DFT results

With MACE-MPA-0 (machine-learned potential), we obtain for NbOsO4 in Cmmm (-1% uniaxial strain along [100]) a V/N of 12 Å³/atom.
Calculations on Ba2SnTiO6 in P4/mmm with WC yield a V/N of 13 Å³/atom.
With DFT-PBE, we obtain for ordered Ba0.5Ca0.5Sb2 in Pm (+1.6% biaxial strain in the (001) plane) a V/N of 33 Å³/atom.
Calculations on ordered InSe0.75S0.25 in P3m1 with PBE+D3(BJ) yield a V/N of 28 Å³/atom.
Calculations on CoNi2Cu2 in R3m (at 5 GPa) with DFT-PBEsol yield a V/N of 10 Å³/atom.
With DFT-PBEsol, we obtain for TaVSe5 in I4mm a V/N of 36 Å³/atom.
With PBE+D3(BJ), we obtain for ordered In0.75Ga0.25Se0.75S0.25 in P3m1 (+1.5% biaxial strain in the (0001) plane) a V/N of 28 Å³/atom.
Calculations on W3VS2Se6 in Pm with PBE+D3(BJ) yield a V/N of 19 Å³/atom.